Crystal; System; Method; Remark; ⁶⁷Zn quadrupolar coupling constant C_Q [MHz]
InGaZnO₄ in the amorphous state; "Zn atom (bonded to 4 O; to 5 O without the defect; 2.13 Å from the defect) at an O vacancy holding one H (charge -1; as H on metal; the missing O was bonded to 1 Ga and 2 Zn; nearest metals Ga at 1.7 Å, Zn at 1.9 Å, Zn at 2.1 Å, Ga at 3.2 Å and Ga at 3.6 Å)"; LAK on r2SCAN geometries; "such values missed their lab check; a learned potential made the glass; it may ionize in a larger cell; metals trap two of the electrons, and in HSE06 such forms are almost never as stable as charge +1"; 14.8